Calculated properties

Compound & Symmetry & System & Theory & Remark & Classical h⁺ capture barrier (CCD curve crossing, q_initial = -1) [eV] & ΔEb for h⁺ capture (Marcus), initial charge state -1 [eV] \\
\hline
indium gallium zinc oxide & P2/m, #10 & missing In atom (v_In), with its cations ordered, on the In site with 6 O neighbours at a mean 2.19 Å, net spin 1 μB at charge 0 and 2 μB at charge -1, in a metastable form at charge 0 & HISS & may be a broken-symmetry spin state; one charge is never the lowest (negative U); such barriers missed their lab check, and real ones can be far lower & 0.01 & 0.01 \\